Calculated properties

Calculations on a Ga atom (bonded to 4 O; 3.42 Å from the defect) at interstitial H (charge +1; as a hydroxyl; nearest metals Ga at 2.4 Å, Zn at 2.4 Å, Ga at 2.7 Å, Ga at 2.7 Å and Zn at 2.9 Å) in gallium zinc oxide (amorphous, 1 Ga per 1 Zn) with DFT (r2SCAN) (remark: such values missed their lab check; a learned potential made the glass; includes a lasting rearrangement of the glass) yield a ⁷¹Ga quadrupole coupling constant (C_Q) of 22.6 MHz and an asymmetry parameter of the nuclear quadrupole interaction of 0.52.
Calculations on a Ga atom (bonded to 4 O at 1.82 to 1.87 Å) in amorphous indium gallium zinc oxide with an atomic ratio of In:Ga:Zn = 2:1:3 (undefected host, quenched structure no. 5) with DFT (r2SCAN) (remark: such values missed their lab check; a learned potential made the glass) yield a ⁷¹Ga quadrupole coupling constant (C_Q) of -16.6 MHz and an asymmetry parameter of the nuclear quadrupole interaction of 0.71.
With LAK on r²SCAN geometries, we obtain for a Ga atom (bonded to 4 O; 2.23 Å from the defect) at an O vacancy (charge +2; the missing O was bonded to 1 In and 2 Ga; nearest metals Ga at 2.1 Å, In at 2.1 Å, Ga at 2.2 Å, Ga at 2.6 Å and Ga at 3.4 Å) in amorphous In-Ga oxide (In:Ga = 1:2) (remark: such values missed their lab check; a learned potential made the glass) a ⁷¹Ga quadrupole coupling constant (C_Q) of 26.7 MHz.
With HSE06 on r²SCAN geometries, we obtain for a Ga atom (bonded to 4 O; 3.67 Å from the defect) at an O vacancy with one H 2.2 Å away (charge -1; as H on metal; the missing O was bonded to 1 In, 1 Ga and 1 Zn; the metals nearest to the vacant site are In at 1.6 Å, Ga at 1.7 Å, Zn at 2.5 Å, Zn at 2.7 Å and Ga at 3.7 Å) in a-InGaZnO4 (remark: such values missed their lab check; a learned potential made the glass; metals trap two of the electrons, and in HSE06 such forms are almost never as stable as charge +1) a ⁷¹Ga quadrupole coupling constant (C_Q) of -13.7 MHz.
Calculations on a Ga atom (with a share of the trapped electrons; neighbours O at 1.87, 1.94 and 1.95 Å; nearest metal Ga at 2.46 Å; 1.35 Å from the defect) at an O vacancy (charge 0; the missing O was bonded to 3 Ga; nearest metals Ga at 1.4 Å, Ga at 1.7 Å, Ga at 2.0 Å, Ga at 3.3 Å and Ga at 3.7 Å) in amorphous indium gallium zinc oxide with an atomic ratio of In:Ga:Zn = 1:4:1 with DFT (r2SCAN) (remark: such values missed their lab check; a learned potential made the glass; includes a lasting rearrangement of the glass) yield a ⁷¹Ga quadrupole coupling constant (C_Q) of -26.9 MHz and an asymmetry parameter of the nuclear quadrupole interaction of 0.30.
Calculations on a Ga atom (bonded to 4 O and 1 H; to 5 O without the defect; 2.02 Å from the defect) at an O vacancy holding one H (charge -1; as H on metal; the missing O was bonded to 1 In and 2 Ga; nearest metals Ga at 1.9 Å, Ga at 2.0 Å, In at 2.3 Å, In at 3.0 Å and Zn at 3.5 Å) in amorphous indium gallium zinc oxide with an atomic ratio of In:Ga:Zn = 2:1:1 with LAK on r²SCAN geometries (remark: such values missed their lab check; a learned potential made the glass; it may ionize in a larger cell; metals trap two of the electrons, and in HSE06 such forms are almost never as stable as charge +1) yield a ⁷¹Ga quadrupole coupling constant (C_Q) of 30.8 MHz.
With HSE06 on r²SCAN geometries, we obtain for a Ga atom (bonded to 5 O at 1.90 to 1.95 Å) in gallium zinc oxide (amorphous, 5 Ga per 1 Zn) (undefected host, quenched structure no. 5) (remark: such values missed their lab check; a learned potential made the glass) a ⁷¹Ga quadrupole coupling constant (C_Q) of 18.4 MHz.
With DFT (r2SCAN), we obtain for a Ga atom (bonded to 5 O; 3.27 Å from the defect) at interstitial H (charge -1; as a hydroxyl; nearest metals Zn at 2.4 Å, Zn at 2.5 Å, In at 2.6 Å, Ga at 2.9 Å and Ga at 3.3 Å) in amorphous indium gallium zinc oxide with an atomic ratio of In:Ga:Zn = 2:3:1 (remark: such values missed their lab check; a learned potential made the glass; metals trap two of the electrons, and in HSE06 such forms are almost never as stable as charge +1; includes a lasting rearrangement of the glass) a ⁷¹Ga quadrupole coupling constant (C_Q) of -9.6 MHz and an asymmetry parameter of the nuclear quadrupole interaction of 0.85.
With DFT (r2SCAN), we obtain for a Ga atom (bonded to 4 O; 3.04 Å from the defect) at an O vacancy (charge 0; the missing O was bonded to 2 In and 2 Zn; nearest metals In at 1.5 Å, Zn at 1.8 Å, Zn at 2.2 Å, Ga at 3.0 Å and In at 3.1 Å) in amorphous In-Ga-Zn oxide (In:Ga:Zn = 1:1:4) (remark: such values missed their lab check; a learned potential made the glass) a ⁷¹Ga quadrupole coupling constant (C_Q) of 15.5 MHz and an asymmetry parameter of the nuclear quadrupole interaction of 0.08.
With DFT (r2SCAN), we obtain for a Ga atom (bonded to 4 O at 1.81 to 1.89 Å) in gallium zinc oxide (amorphous, 2 Ga per 1 Zn) (undefected host, quenched structure no. 7) (remark: such values missed their lab check; a learned potential made the glass) a ⁷¹Ga quadrupole coupling constant (C_Q) of 23.0 MHz and an asymmetry parameter of the nuclear quadrupole interaction of 0.79.
Calculations on a Ga atom (bonded to 4 O at 1.81 to 1.92 Å) in indium gallium oxide (amorphous, 2 In per 1 Ga) (undefected host, quenched structure no. 3) with HSE06 on r²SCAN geometries (remark: such values missed their lab check; a learned potential made the glass) yield a ⁷¹Ga quadrupole coupling constant (C_Q) of 19.2 MHz.
Calculations on a Ga atom (bonded to 4 O; 3.31 Å from the defect) at an O vacancy with one H 3.0 Å away (charge -1; as H on metal; the missing O was bonded to 3 Ga; the metals nearest to the vacant site are Ga at 1.0 Å, Ga at 1.8 Å, Ga at 2.5 Å, Ga at 3.0 Å and Ga at 3.2 Å) in a-Ga2O3 with HSE06 on r²SCAN geometries (remark: such values missed their lab check; a learned potential made the glass; metals trap two of the electrons; includes a lasting rearrangement of the glass) yield a ⁷¹Ga quadrupole coupling constant (C_Q) of 12.2 MHz.